Simulation summary

Ga₂SeS (space group P-3m1), two-dimensional (2D) nanosheet, 1L nanosheet by HSE06@PBE (remark: doubtful) → IP 6.4 eV
PbHfO3 (space group R-3), (10-11) surface, 13.9 Å film by SOGGA → IP 5.2 eV
barium copper arsenide BaCuAs (space group P2₁3), (001) surface, 16.5 Å thick film by PBEsol → IP 3.0 eV
Ca2PbBr6 (space group C2/m), sheet, 2 layers by r²SCAN+D3(BJ) → IP 7.3 eV